Computed values

crystal  symmetry  system  functional  remark  effective mass of electrons [mₑ]
CdSn<sub>5</sub>S<sub>6</sub>  Pm  ε<sub>biax</sub> = -1.5% in the (010) plane  r2SCAN  -  0.42
SnSi<sub>2</sub>Ge<sub>3</sub>  I-4m2  -  PBE  doubtful: the gap is so narrow that the bands may be inverted  0.13